Simulation summary

1. TaPd2 (0 0 1) surface [I4/mmm, tetragonal], 4.2 Å film: DFT (r2SCAN) work function Φ 4.96 eV